Calculated properties

When brittle cleavage along a (100) sheet of Ge solutes occupying Si lattice sites in cubic silicon (#227) (1.69 Ge per nm² or 1 per 4 primitive cells of the plane, neutral cell, cut between atomic planes 1.36 Å apart) is calculated with r²SCAN+rVV10 on r²SCAN geometries (remark: not checked against measurements), the change in the rigid work of separation per Ge atom (from the pure crystal's) is -0.57 eV, the peak traction (in rigid separation, estimated at r2SCAN's peak opening) is 32.9 GPa and the relative change in the peak traction (from the pure crystal's, estimated at r2SCAN's peak opening) is -2.9 %.
We ran transition-state theory on r²SCAN-D4//PBE0-D3(BJ) on the gas-phase reaction ZnMeEt → ZnHMe + C2H4 (remark: not checked against measurements) and found that its log10 of the high-pressure rate constant in s⁻¹ (200 °C) is -6.7, its log10 of the high-pressure rate constant in s⁻¹ (300 °C) is -3.2 and its log10 of the high-pressure rate constant in s⁻¹ (400 °C) is -0.7.